Computed values

Formula & Case & Method & Remark & Result \\
\hline
freestanding corundum-type Ga2O3 (α phase, R-3c) nanosheet with (10-10) faces and a thickness of 9 cation layers & Miller indices referred to a 5.0 × 5.0 × 13.4 Å cell, clean surface & r2SCAN+rVV10 & not checked against measurements & surface stress along the cell's 4.99 Å edge (positive if tensile) 1.45 N/m; surface stress perpendicular to the cell's 4.99 Å edge (positive if tensile) 0.40 N/m; magnitude of the shear surface stress along the cell's 4.99 Å edge 0.05 N/m \\
unsupported 8-cation-layer Hf0.5Zr0.5O2 (112) slab cleaved from the tetragonal P42/nmc phase & indices for lattice parameters 3.6, 3.6 and 5.2 Å, cation planes alternately Hf and Zr, ε_biaxial = -1.5%, pristine surfaces & r2SCAN+rVV10 & not checked against measurements & surface stress along the cell's 4.99 Å edge (positive if tensile) -0.95 N/m; magnitude of the shear surface stress along the cell's 4.99 Å edge 0.02 N/m \\